{"formula": "CsSr(CO3)2", "sg": "C2/c", "xc": "DFT-r2SCAN", "total magnetic moment per atom [Bohr magnetons per atom]": 0.10}
{"formula": "CeY3N4", "sg": "P2/c", "xc": "DFT-r2SCAN", "total magnetic moment per atom [Bohr magnetons per atom]": 0.00}
{"formula": "Co6AlGe", "sg": "P4/mmm", "xc": "DFT-r2SCAN", "total magnetic moment per atom [Bohr magnetons per atom]": 1.15}
{"formula": "Nb2MnB2", "sg": "Immm", "xc": "DFT-r2SCAN", "total magnetic moment per atom [Bohr magnetons per atom]": 0.00}
{"formula": "Ti4In3Ga", "sg": "P4/mmm", "xc": "DFT-r2SCAN", "total magnetic moment per atom [Bohr magnetons per atom]": 0.00}
{"formula": "Y3Sc3RuBi2", "sg": "P-62m", "xc": "r2SCAN+rVV10", "total magnetic moment per atom [Bohr magnetons per atom]": 0.06}
{"formula": "CsRbNbI6", "sg": "C2", "xc": "r2SCAN+rVV10", "total magnetic moment per atom [Bohr magnetons per atom]": 0.11}
{"formula": "Ni6Cu2Ga", "sg": "P42/mnm", "xc": "DFT-r2SCAN", "total magnetic moment per atom [Bohr magnetons per atom]": 0.24}
{"formula": "FePt3", "sg": "I4/mmm", "xc": "DFT-r2SCAN", "total magnetic moment per atom [Bohr magnetons per atom]": 1.07, "expt.": "FePt3 (disordered, Fm-3m): saturation moment per atom 1 μB (disordered by plastic deformation, 24.9 at.% Fe)"}
{"formula": "CaCuP4O12", "sg": "C2/c", "xc": "DFT-r2SCAN", "total magnetic moment per atom [Bohr magnetons per atom]": 0.00}
{"formula": "V3Ni20B6", "sg": "Fm-3m", "xc": "DFT-r2SCAN", "total magnetic moment per atom [Bohr magnetons per atom]": 0.05}
{"formula": "Ba5SbP2", "sg": "I4/mcm", "xc": "r2SCAN+rVV10", "total magnetic moment per atom [Bohr magnetons per atom]": 0.12}